DFT results

Task: estimate the r²SCAN+rVV10 result for Ag2HgGeTe3S (11-2) (Cm).
Answer: surface energy σ 0.39 J/m2

Task: estimate the r2SCAN result for CuPt7N16 (R-3).
Answer: cell volume per atom 9.3 Å3/atom

Q: What does r2SCAN give for Cd6SiTe8 (F-43m)?
A: The high-frequency dielectric constant ε_∞ (r2SCAN) is 8.24.

Q: What does r2SCAN give for the (110) surface of Zr5Sb4 (I4/m)?
A: The surface energy σ is 0.56 J/m2.

Q: What does the study of a defect in HSE06 (with r²SCAN's lattice and size correction) give for Ni in an interstitial position (Ni(i)) in Ga3AlP4 (I-42m)?
A: The depth of the defect donor level from the conduction band edge (HSE06 hybrid functional) is 1.54 eV and the deepest defect level from the nearest band edge (HSE06) is 0.74 eV.

Q: What does PBEsol give for PtSnSb (P2/m)?
A: The magnetic moment per atom is 0.00 μB/atom.

Task: estimate the r2SCAN result for HfRhSi (Pnma).
Answer: G-modulus 108 GPa and tensile modulus 275 GPa

Task: estimate the r²SCAN+rVV10 result for ZrGe2O6 (10-12) (P-31m).
Answer: surface energy σ 1.63 J/m2

Q: What does r2SCAN give for NdMnO3 (Pnma)?
A: The ρ is 6.97 g/cm³, the energy above the lowest-energy combination of other phases is -57 meV atom⁻¹ and the density of states at the Fermi energy is 0.10 per eV per atom.

Q: What does r²SCAN+D4 give for Y6C2N (100) (C2/m)?
A: The surface energy σ is 1.08 J/m2.

Task: estimate the a learned potential, on slabs that it relaxed and DFT didn't result for Fe5Si2B (I4/mcm).
Answer: ⟨γ⟩_Wulff (MLIP-relaxed slabs, not DFT-relaxed) 2.46 J/m2, area fraction of the dominant facet family in the Wulff shape (MLIP-relaxed slabs, no DFT relaxation) 27 %, flatness of the Wulff construction from slabs optimized with a machine-learned interatomic potential and not with DFT 1.12, elongation of the equilibrium crystal shape from slabs relaxed with a machine-learned potential rather than DFT 1 and Wulff shape sphericity (MLIP-relaxed slabs, no DFT relaxation) 0.98

Task: estimate the r2SCAN result for Ra3Sb2O8 (R-3m).
Answer: calculated electronic band gap 3.35 eV

Q: What does HSE06 give for K2SmF5 (Pnma) (remark: 4f levels left out)?
A: The calculated E_g^dir is 9.07 eV.

Q: What does r2SCAN give for Zr3Ti5N8 (R-3m)?
A: The heat of formation is -1.89 eV atom⁻¹.

Q: What does r2SCAN give for the (110) surface of Ag3InGa2Se6 (I-4)?
A: The surface energy σ is 0.35 J/m2.

Task: estimate the r²SCAN+rVV10 result for ilmenite-type TiSnO3 (0001).
Answer: surface energy σ 0.13 J/m2